Simulation summary

Calculations on a V$_{K}^{0}$ center (14-fold site) in anti-K2NiF4-type K$_{4}$OBr$_{2}$ (calculated in a cell of 35 atoms) with GGA-PBEsol yield a total magnetic moment per cell of 1 Bohr magnetons and a highest spin moment of any atom of 0.180 Bohr magnetons.
With r²SCAN, we obtain for a Li$_{i}^{0}$ center in CsRbTeF$_{6}$ (space group No. 143) (calculated in a cell of 27 atoms) a total magnetic moment per cell of 1 Bohr magnetons and a highest spin moment of any atom of 0.228 Bohr magnetons.
Calculations on a S$_{O}$ center (site 2 of 3) in Li$_{2}$FeAlO$_{4}$ (space group No. 31) (1 of 16 replaced) with SCAN yield a total magnetic moment per cell of 20 Bohr magnetons and a highest spin moment of any atom of 4.057 Bohr magnetons.
With r2SCAN+D3(BJ), we obtain for a P$_{Hg}$ center in stannite Cu$_{2}$HgGeS$_{4}$ (space group No. 121) (1 of 4 replaced) a total magnetic moment per cell of 1 Bohr magnetons and a highest spin moment of any atom of 0.312 Bohr magnetons.
With r²SCAN, we obtain for a V$_{Ga}^{0}$ center (4-fold site) in MgZnGa$_{4}$O$_{8}$ (space group No. 12) (calculated in a cell of 28 atoms) a total magnetic moment per cell of 3 Bohr magnetons and a highest spin moment of any atom of 0.616 Bohr magnetons.
With DD-r2SCANH, we obtain for a Fe$_{Mg}$ center in alpha-Mg$_{2}$C$_{3}$ (1 of 16 replaced) a total magnetic moment per cell of 4 Bohr magnetons and a highest spin moment of any atom of 3.538 Bohr magnetons.
With r2SCAN+rVV10, we obtain for a Sb$_{Te}$ center in Mg$_{2}$TeCl$_{2}$ (space group No. 166) (Sb doping level: 14.3%) (remark: doubtful: the moment doesn't fit the electron count, so bands are partly filled on this k-mesh) a total magnetic moment per cell of 0.556 Bohr magnetons and a highest spin moment of any atom of 0.139 Bohr magnetons.
Calculations on a Mg$_{Ag}$ center in orthorhombic AgCNS (space group No. 58) (1 of 8 replaced) with r2SCAN+rVV10 yield a total magnetic moment per cell of 1 Bohr magnetons and a highest spin moment of any atom of 0.141 Bohr magnetons.
Calculations on a Ti$_{Zn}^{0}$ center in B2 TiZn (space group No. 221) (calculated in a cell of 32 atoms) with WC (remark: doubtful: the moment doesn't fit the electron count, so bands are partly filled on this k-mesh) yield a total magnetic moment per cell of 2.801 Bohr magnetons and a highest spin moment of any atom of 0.906 Bohr magnetons.
With vdW-DF2, we obtain for a Ge$_{P}$ center in P$_{2}$S$_{5}$ (space group No. 15) (1 of 8 replaced) a total magnetic moment per cell of 1.002 Bohr magnetons and a highest spin moment of any atom of 0.332 Bohr magnetons.
Calculations on a V$_{Al}^{0}$ center in InGa$_{2}$AlP$_{4}$ (space group No. 82) (calculated in a cell of 40 atoms) with r²SCAN yield a total magnetic moment per cell of 3 Bohr magnetons and a highest spin moment of any atom of 0.346 Bohr magnetons.
Calculations on a V$_{N}^{0}$ center in Ca$_{2}$NI (space group No. 194) (calculated in a cell of 32 atoms) with r2SCAN+D3(BJ) (remark: doubtful: the moment doesn't fit the electron count, so bands are partly filled on this k-mesh) yield a total magnetic moment per cell of 0.567 Bohr magnetons and a highest spin moment of any atom of 0.022 Bohr magnetons.
Calculations on a N$_{O}$ center (next to 2 Sc and 1 Ta) in Sc$_{2}$TaNbO$_{8}$ (space group No. 71) (N doping level: 4.17%) with r²SCAN yield a total magnetic moment per cell of 1 Bohr magnetons and a highest spin moment of any atom of 0.544 Bohr magnetons.
With r²SCAN, we obtain for a neutral Cl self-interstitial (Cl_i) in rhombohedral YLi2RbCl6 (space group R-3, #148) (simulation box of 40 atoms) a total magnetic moment per cell of 1 Bohr magnetons and a highest spin moment of any atom of 0.415 Bohr magnetons.
Calculations on a V$_{O}^{0}$ center in BaRuSbO$_{6}$ (space group No. 149) (calculated in a cell of 27 atoms) with r²SCAN yield a total magnetic moment per cell of 6.999 Bohr magnetons and a highest spin moment of any atom of 1.873 Bohr magnetons.
With SOGGA, we obtain for a V$_{O}^{0}$ center (site 2 of 4) in monoclinic KLuW$_{2}$O$_{8}$ (calculated in a cell of 24 atoms) a total magnetic moment per cell of 2 Bohr magnetons and a highest spin moment of any atom of 1.132 Bohr magnetons.